TiN(111) with a mixed O/OH termination (O:OH = 2:1) filling all sites of the next N layer, surface Ti atom (bonded to 3 O, and to Cl of the adsorbate; 0.6 Å above the adsorbate-free surface's top heavy atom) beside adsorbed atomic Cl, 1.08 nm⁻² coverage by RPBE ΔSCF on r2SCAN+rVV10 geometries (remark: its lab check passed, but had no case like this; an idealized termination; its calibration, in a metal, may not carry over; a bond of the surface opens) => Ti 2p3/2 binding energy (referenced to the Fermi level, calibrated to one measured line) 455.65 eV